Simulation summary

With DFT-r2SCAN, we obtain for beta-LiUO2(AsO4) in P-1 a static εr of 8.2.
With r²SCAN+rVV10, we obtain for monoclinic vanadyl arsenate in P2₁/c a root-mean-square displacement of V along one axis at 0 K of 0.040 angstrom, a root-mean-square displacement of As along one axis at 0 K of 0.036 angstrom and a root-mean-square displacement of O along one axis at 0 K of 0.059 angstrom.
Calculations on monoclinic titanium niobate in Cm with DFT-r2SCAN yield a volume per atom of 13.4 Å^3/atom.
With r²SCAN+rVV10, we obtain for tetragonal BaMgBiF in P4/nmm a mean on-site interatomic force constant (IFC) for Ba of 76 N/m, a mean on-site interatomic force constant (IFC) for Mg of 69 N/m, a mean on-site interatomic force constant (IFC) for Bi of 85 N/m and a mean on-site interatomic force constant (IFC) for F of 49 N/m.